{"formula": "Rh₅Sn", "sg": "#65", "xc": "r²SCAN+SOC", "average DOS within approximately ±0.2 eV of the Fermi level [states/eV per atom]": 1.137}
{"formula": "La₂CrAl₃", "sg": "#194", "case": "(101̄0) surface plane, film thickness 9.9 Å", "xc": "PBEsol", "average DOS within approximately ±0.2 eV of the Fermi level [states/eV per atom]": 0.815, "spin polarisation in the vicinity of the Fermi level [%]": -7.92, "largest single-site spin moment (m_max) [μB]": 3.033}
{"formula": "Hf₂CuGe", "case": "slab cut parallel to the (010) plane, ca. 8 Å thick, in the ordered crystal's own setting", "xc": "PBEsol", "average DOS within approximately ±0.2 eV of the Fermi level [states/eV per atom]": 0.749}
{"formula": "YScAu₂Ga₂", "case": "slab cut parallel to the (112̄0) plane, about 9 Å thick, with mercury in place of the outermost gold", "xc": "BEEF-vdW", "average DOS within approximately ±0.2 eV of the Fermi level [states/eV per atom]": 0.768}
{"formula": "PtZn3", "sg": "I4/mmm", "case": "(100) surface, 9.3 Å film", "xc": "PBEsol", "average DOS within approximately ±0.2 eV of the Fermi level [states/eV per atom]": 0.276}
{"formula": "CrMn₂Si", "sg": "#123", "case": "(110) surface plane, film thickness 3.9 Å", "xc": "r2SCAN", "remark": "doubtful", "average DOS within approximately ±0.2 eV of the Fermi level [states/eV per atom]": 0.670, "spin polarisation in the vicinity of the Fermi level [%]": -27.41, "largest single-site spin moment (m_max) [μB]": 3.273}
{"formula": "Sc4InAl", "sg": "P-6m2", "xc": "HSE06", "average DOS within approximately ±0.2 eV of the Fermi level [states/eV per atom]": 0.991}
{"formula": "Ca₆IrAg₅", "sg": "#65", "case": "(010) surface plane, film thickness 7.6 Å", "xc": "HSE06", "remark": "doubtful", "average DOS within approximately ±0.2 eV of the Fermi level [states/eV per atom]": 0.402}
{"formula": "ZrRu₂Si₂", "case": "slab cut parallel to the (100) plane, thickness t ≈ 8 Å (ordered-cell indices), Ni substitution at the outermost Ru sites", "xc": "HSE06", "average DOS within approximately ±0.2 eV of the Fermi level [states/eV per atom]": 0.393, "spin polarisation in the vicinity of the Fermi level [%]": 8.61, "largest single-site spin moment (m_max) [μB]": 0.305}
{"formula": "NdAuSb₂", "sg": "#129", "xc": "r2SCAN", "average DOS within approximately ±0.2 eV of the Fermi level [states/eV per atom]": 1.377, "spin polarisation in the vicinity of the Fermi level [%]": 71.89, "largest single-site spin moment (m_max) [μB]": 2.950}
{"formula": "TaMo", "sg": "P4/nmm", "case": "(100) surface, 4.8 Å film", "xc": "r²SCAN+SOC", "remark": "doubtful", "average DOS within approximately ±0.2 eV of the Fermi level [states/eV per atom]": 1.092}
{"formula": "CoGaGe", "case": "slab cut parallel to the (110) plane, thickness t ≈ 10 Å (ordered-cell indices), Mn substitution at the outermost Co sites", "xc": "PBEsol", "average DOS within approximately ±0.2 eV of the Fermi level [states/eV per atom]": 0.621, "spin polarisation in the vicinity of the Fermi level [%]": 0.23, "largest single-site spin moment (m_max) [μB]": 3.086}
{"formula": "WRh2Cu", "sg": "I4/mmm", "case": "(100) surface, 9.6 Å film", "xc": "PBEsol", "average DOS within approximately ±0.2 eV of the Fermi level [states/eV per atom]": 0.881}
{"formula": "Ta₆Co₇ mu phase", "case": "(101̄1) surface plane, film thickness 12.3 Å", "xc": "N12", "average DOS within approximately ±0.2 eV of the Fermi level [states/eV per atom]": 1.289}
{"formula": "MnAsSe4", "sg": "C2/m", "xc": "HSE06", "average DOS within approximately ±0.2 eV of the Fermi level [states/eV per atom]": 0.255, "spin polarisation in the vicinity of the Fermi level [%]": -5.76, "largest single-site spin moment (m_max) [μB]": 3.674}
{"formula": "Co2Pt", "sg": "I4/mmm", "case": "(110) surface, 9.3 Å film", "xc": "LDA", "average DOS within approximately ±0.2 eV of the Fermi level [states/eV per atom]": 1.165, "spin polarisation in the vicinity of the Fermi level [%]": -64.49, "largest single-site spin moment (m_max) [μB]": 1.841}
{"formula": "CoNi₂", "sg": "#164", "xc": "PBEsol", "average DOS within approximately ±0.2 eV of the Fermi level [states/eV per atom]": 1.174, "mean Fermi velocity ⟨v_F⟩ [10⁵ m/s]": 3.117, "spin polarisation in the vicinity of the Fermi level [%]": -73.06, "largest single-site spin moment (m_max) [μB]": 1.713}
{"formula": "Cu₃Al₄", "sg": "#166", "case": "(112̄0) surface plane, film thickness 7.0 Å", "xc": "r2SCAN", "average DOS within approximately ±0.2 eV of the Fermi level [states/eV per atom]": 0.390}
{"formula": "Cs2PdAuO4", "sg": "Amm2", "case": "(010) surface, 10.4 Å film", "xc": "r2SCAN", "average DOS within approximately ±0.2 eV of the Fermi level [states/eV per atom]": 0.728}
{"formula": "ScFeAl₂", "sg": "#123", "case": "(110) surface plane, film thickness 4.1 Å", "xc": "PBEsol", "average DOS within approximately ±0.2 eV of the Fermi level [states/eV per atom]": 0.989, "largest single-site spin moment (m_max) [μB]": 2.081}
{"formula": "Pd2AuAg2In2", "sg": "C2/m", "xc": "PBEsol", "average DOS within approximately ±0.2 eV of the Fermi level [states/eV per atom]": 0.326}
{"formula": "ordered InAs₀.₆Sb₀.₄", "sg": "#12", "case": "(100) surface plane, film thickness 9.3 Å", "xc": "r2SCAN", "average DOS within approximately ±0.2 eV of the Fermi level [states/eV per atom]": 0.452}
{"formula": "La₃Pd₂Si₂N₃", "sg": "#139", "xc": "PBEsol", "average DOS within approximately ±0.2 eV of the Fermi level [states/eV per atom]": 0.377, "G_Hill [GPa]": 62.54, "VRH Young's modulus [GPa]": 163.8, "elastic tensor component C11 [GPa]": 180.0, "elastic tensor component C12 [GPa]": 114.8, "elastic tensor component C13 [GPa]": 104.4}
{"formula": "Rh3Ni", "sg": "I4/mmm", "case": "(100) surface, 5.6 Å film", "xc": "r2SCAN", "average DOS within approximately ±0.2 eV of the Fermi level [states/eV per atom]": 1.462, "spin polarisation in the vicinity of the Fermi level [%]": -4.53, "largest single-site spin moment (m_max) [μB]": 1.029}
{"formula": "CaAg₃In", "sg": "#107", "case": "(100) surface plane, film thickness 8.2 Å", "xc": "r2SCAN", "remark": "doubtful", "average DOS within approximately ±0.2 eV of the Fermi level [states/eV per atom]": 0.499}
{"formula": "MgIn₃Sn₂", "case": "slab cut parallel to the (010) plane, thickness t ≈ 14 Å (ordered-cell indices), Sb substitution at the outermost Sn sites", "xc": "HSE06", "remark": "doubtful", "average DOS within approximately ±0.2 eV of the Fermi level [states/eV per atom]": 0.315}
{"formula": "Ti₂Ni₃Cu", "sg": "#164", "case": "(112̄0) surface plane, film thickness 8.3 Å", "xc": "optB86b-vdW", "average DOS within approximately ±0.2 eV of the Fermi level [states/eV per atom]": 0.929}
{"formula": "Zr₃CoNi₂Al₃", "sg": "#189", "case": "(101̄0) surface plane, film thickness 11.7 Å", "xc": "r2SCAN", "average DOS within approximately ±0.2 eV of the Fermi level [states/eV per atom]": 0.727}
{"formula": "Ti₄InC₂P", "sg": "#187", "case": "(112̄0) surface plane, film thickness 6.2 Å", "xc": "PBEsol", "average DOS within approximately ±0.2 eV of the Fermi level [states/eV per atom]": 0.633}
{"formula": "Co3Ni2Ag", "sg": "P-6m2", "case": "(11-20) surface, 7.6 Å film", "xc": "HISS", "remark": "doubtful: the cells may be in different spin or electronic states, so their differences needn't come from the stated change", "average DOS within approximately ±0.2 eV of the Fermi level [states/eV per atom]": 0.180, "spin polarisation in the vicinity of the Fermi level [%]": 38.19, "largest single-site spin moment (m_max) [μB]": 2.144}
{"formula": "KAgF₅", "case": "slab cut parallel to the (100) plane, thickness t ≈ 13 Å (ordered-cell indices), Br substitution at the outermost F sites", "xc": "LDA", "average DOS within approximately ±0.2 eV of the Fermi level [states/eV per atom]": 0.410}
{"formula": "ordered Ag₃In₀.₅Al₀.₅", "sg": "#148", "case": "(112̄0) surface plane, film thickness 7.6 Å", "xc": "r2SCAN", "average DOS within approximately ±0.2 eV of the Fermi level [states/eV per atom]": 0.327}